Simulation summary

tetragonal actinium oxychloride (space group No. 129), hole transport | r²SCAN + spin-orbit coupling | maximum PF/τ at 300 K 39 ×10¹⁰ W/(m K² s) | maximum PF/τ at 600 K 46 ×10¹⁰ W/(m K² s) | maximum PF/τ at 900 K 47 ×10¹⁰ W/(m K² s)